We ran GGA-PBEsol on Si3N (space group P6_322, hexagonal) and found that its formation energy is 0.59 eV/atom.
When K2CdSnS4 (space group C2, monoclinic) is calculated with r2SCAN+D3(BJ), the formation energy is -1.10 eV/atom.
When ZnSe (space group I4/m, tetragonal) is calculated with GGA-PBEsol, the formation energy is -0.54 eV/atom. In the lab, ZnSe (F-43m) shows a formation enthalpy of -39.9 kcal/mol.
When Tl2AsBi (space group I-42d) is calculated with optB88-vdW (remark: doubtful: it includes the strain energy of another functional's geometry), the formation energy is 0.23 eV/atom.
When Zn6PbS6Se (space group R3m, rhombohedral) is calculated with GGA-PBEsol, the formation energy is -0.70 eV/atom.
When LaHf2CoIr (space group Cmcm) is calculated with MACE-MPA-0 (machine-learned potential), the formation energy is -0.52 eV/atom.
When Rh2CuGe (space group Fm-3m, cubic) is calculated with GGA-PBEsol, the formation energy is -0.40 eV/atom.
We ran SOGGA on Ni3Sn (space group I4/mmm, tetragonal) and found that its formation energy is -0.25 eV/atom. Experiment gives Ni3Sn (P63/mmc) a formation enthalpy of -97.3 kJ/mol (298 K).
We ran WC on Cs2SCl4Br2 (space group I4/mmm) and found that its formation energy is -1.29 eV/atom.
When Sc2SbS (space group R3m, rhombohedral) is calculated with GGA-PBEsol, the formation energy is -1.31 eV/atom.
When Li2SOH2 (space group Pmn2_1, orthorhombic) is calculated with N12, the formation energy is -1.07 eV/atom.
We ran LDA on RbAg2RhF6 (space group R-3, rhombohedral) (remark: doubtful: it includes the strain energy of another functional's geometry) and found that its formation energy is -1.63 eV/atom.
We ran HSE on V3Zn (space group P4/mmm) and found that its formation energy is -0.02 eV/atom.
When Ba2LaFeO6 (space group Fm-3m) is calculated with SCAN (remark: not the ground state), the formation energy is -2.75 eV/atom.
We ran HSE on PdIrGe2 (space group Pmc2_1, orthorhombic) and found that its formation energy is -0.55 eV/atom.
We ran GGA-PBEsol on Sr3Zn3Bi2AsH3 (space group R3, rhombohedral) and found that its formation energy is -0.59 eV/atom.
When Mg2Cd2SeS3 (space group P1, triclinic) is calculated with r²SCAN, the formation energy is -1.14 eV/atom.
When CuAu-ordered In0.5Ga0.5P is calculated with MACE-MPA-0 (machine-learned potential), the formation energy is -0.31 eV/atom.
We ran PET-OMat-S (machine-learned potential) on HfTiZr6Pd4 (space group I4mm) and found that its formation energy is -0.48 eV/atom.
When CdSiN2 (space group I-42d, tetragonal) is calculated with GGA-PBEsol, the formation energy is -0.66 eV/atom.
We ran MACE-MPA-0 (machine-learned potential) on Zr2Ag2GaAl (space group P-6m2, hexagonal) and found that its formation energy is -0.31 eV/atom.
When Au2Cu2InSn (space group I4mm, tetragonal) is calculated with MACE-MPA-0 (machine-learned potential), the formation energy is -0.10 eV/atom.
When Nb3Ru4Ag (space group I4/mmm, tetragonal) is calculated with r²SCAN, the formation energy is -0.19 eV/atom.
When PtIrGe2 (space group Pmc2_1, orthorhombic) is calculated with vdW-DF2, the formation energy is -0.28 eV/atom.